Calculated properties

| Crystal | Space group | Functional | Mixing energy relative to InAl₄N₄As and InAl₄N₄Sb in the I-4 structure [meV per atom] |
|---|---|---|---|
| In₂Al₈N₈SbAs | P-4 | PBEsol | 5.646 |